Computed values

VPd2Zn in Fmmm by GGA-PBEsol -> DOS near EF (about ±0.4 eV) 0.859 states/eV per atom, G_VRH 69.86 GPa, Young's modulus (Voigt–Reuss–Hill average) 185.4 GPa, highest spin magnetic moment among all atomic sites 1.532 μ_B, Poisson's ratio (Voigt–Reuss–Hill average) 0.327, speed of sound (longitudinal, polycrystalline) 5.256 km s⁻¹
ordered V5In0.5Ga0.5 in C2/m, ε_biax = +2% in the (100) plane by HSE -> DOS near EF (about ±0.4 eV) 0.582 states/eV per atom, E_strained − E_unstrained 11.45 meV per atom, average in-plane normal stress (+ tensile, − compressive) 6.389 GPa
NbV2Al3 in C2/m by GGA-PBEsol -> DOS near EF (about ±0.4 eV) 0.660 states/eV per atom, G_VRH 69.46 GPa, Young's modulus (Voigt–Reuss–Hill average) 181.1 GPa, highest phonon frequency at q = 0 for the cell used in the calculation 375.2 cm⁻¹, mixing energy relative to VAl and NbAl in the Cmmm structure 5.982 meV per atom, Poisson's ratio (Voigt–Reuss–Hill average) 0.303
NbPd2 in Fmmm by HSE -> DOS near EF (about ±0.4 eV) 0.412 states/eV per atom
Y10PN in P2/m, ε_biax = +3% in the (001) plane by optB88-vdW -> DOS near EF (about ±0.4 eV) 1.317 states/eV per atom, E_strained − E_unstrained 17.79 meV per atom, average in-plane normal stress (+ tensile, − compressive) 3.062 GPa
TiNbWAl in Cmm2 by HSE12s+SOC -> DOS near EF (about ±0.4 eV) 0.411 states/eV per atom
ordered Ba0.25Sr0.75NiSi in I4mm, P = 2 GPa by vdW-DF-cx -> DOS near EF (about ±0.4 eV) 0.671 states/eV per atom
Ta3AlB8 in P6/mmm, lattice fixed to that of Mg3AlB8 by r²SCAN -> DOS near EF (about ±0.4 eV) 0.233 states/eV per atom
Ta2RhAu in P4/mmm by HSE -> DOS near EF (about ±0.4 eV) 0.470 states/eV per atom, highest phonon frequency at q = 0 for the cell used in the calculation 210.2 cm⁻¹, mixing energy relative to TaRh and TaAu in the P4/mmm structure -11.48 meV per atom
Ti2WAl3 in P2/m by WC -> DOS near EF (about ±0.4 eV) 0.620 states/eV per atom
Sn3Ge11 in R3m by GGA-PBEsol -> DOS near EF (about ±0.4 eV) 0.085 states/eV per atom, G_VRH 36.04 GPa, Young's modulus (Voigt–Reuss–Hill average) 89.86 GPa, elastic stiffness coefficient c11 110.2 GPa, elastic stiffness coefficient c12 37.32 GPa, elastic stiffness coefficient c13 28.86 GPa
In2Ga3P3Te3 in Pmm2 by r²SCAN -> DOS near EF (about ±0.4 eV) 0.063 states/eV per atom, highest phonon frequency at q = 0 for the cell used in the calculation 362.3 cm⁻¹
A15 V3Ge by HSE -> DOS near EF (about ±0.4 eV) 0.899 states/eV per atom, highest phonon frequency at q = 0 for the cell used in the calculation 326.3 cm⁻¹
YLu3Zr2P6 in Amm2, ε_biax = +1.5% in the (010) plane by r2SCAN+SOC -> DOS near EF (about ±0.4 eV) 0.261 states/eV per atom
Pd5PtSn2 in I4/mmm by optB88-vdW -> DOS near EF (about ±0.4 eV) 0.418 states/eV per atom, mixing energy relative to Pt3Sn and Pd3Sn in the Pm-3m structure -10.41 meV per atom
CuS in Fm-3m by r²SCAN -> DOS near EF (about ±0.4 eV) 0.519 states/eV per atom, highest phonon frequency at q = 0 for the cell used in the calculation 297.7 cm⁻¹
BaZnSn in Cmcm by r2SCAN+SOC -> DOS near EF (about ±0.4 eV) 0.289 states/eV per atom
SnZr3STe7 in P3m1, ε_biax = -3.6% in the (0001) plane by DFT-LDA -> DOS near EF (about ±0.4 eV) 0.422 states/eV per atom
TaVB4 in P6/mmm, superlattice with 1/1 periodicity by r²SCAN -> DOS near EF (about ±0.4 eV) 0.377 states/eV per atom, directionally averaged bare plasma frequency 6.623 eV, intraband plasma energy for polarisation parallel to the basal plane 6.771 eV, Drude plasma energy ħω_p along the c axis 6.316 eV, orientation-averaged ρλ product 7.186 10⁻¹⁶ Ω m², basal-plane ρλ 6.879 10⁻¹⁶ Ω m²
cubic perovskite SrFeO3 by SCAN+rVV10 -> DOS near EF (about ±0.4 eV) 0.176 states/eV per atom, electron spin polarization in an energy window around EF 0.98 %, highest spin magnetic moment among all atomic sites 3.295 μ_B [lab value: ordered moment = 2.7 μB (perovskite, for Fe, 77 K, helical spin structure)]
Y2CSe in R-3m by rev-vdW-DF2 -> DOS near EF (about ±0.4 eV) 0.120 states/eV per atom
IrNiCu4 in P4/mmm by r²SCAN -> DOS near EF (about ±0.4 eV) 0.787 states/eV per atom
Ir4NiPd3Si4 in I-42m by HSE12 -> DOS near EF (about ±0.4 eV) 0.375 states/eV per atom
Mg3Y6Al2In in Immm, shear strain of +3% between the [010] and [001] directions by r²SCAN -> DOS near EF (about ±0.4 eV) 0.577 states/eV per atom, E_strained − E_unstrained 4.437 meV per atom, shear stress τ 1.854 GPa
Ba2SrZn in Cmm2 by r²SCAN -> DOS near EF (about ±0.4 eV) 1.126 states/eV per atom
Mg6Ga2N in Fm-3m by r²SCAN -> DOS near EF (about ±0.4 eV) 0.374 states/eV per atom, highest phonon frequency at q = 0 for the cell used in the calculation 499.2 cm⁻¹
TiNb2Si2 in P4/mbm by HSE -> DOS near EF (about ±0.4 eV) 0.247 states/eV per atom, G_VRH 139.6 GPa, Young's modulus (Voigt–Reuss–Hill average) 339.7 GPa, elastic stiffness coefficient c11 386.0 GPa, elastic stiffness coefficient c12 105.6 GPa, elastic stiffness coefficient c13 118.4 GPa
VMo2N3 in R32 by revTPSS -> DOS near EF (about ±0.4 eV) 0.526 states/eV per atom
Sr2Fe2MnCoSi4 in C222 by optPBE-vdW -> DOS near EF (about ±0.4 eV) 0.831 states/eV per atom, electron spin polarization in an energy window around EF -20.45 %, highest spin magnetic moment among all atomic sites 1.518 μ_B
YGa2 in P63/mmc, lattice fixed to that of CaGa2 by DFT-LDA -> DOS near EF (about ±0.4 eV) 0.451 states/eV per atom
SnW4S3Se7 in P3m1 by vdW-DF-cx -> DOS near EF (about ±0.4 eV) 0.465 states/eV per atom
SrMg2Ag3 in P6/mmm by optB86b-vdW -> DOS near EF (about ±0.4 eV) 0.462 states/eV per atom